First-principles data

- AlKS2 (space group R-3m): SOGGA volume 20.0 Å³/atom
- ordered RuTa0.5Nb0.5N2 (space group P3m1): WC density of states within about 0.2 eV of the Fermi level 0.476 states/eV per atom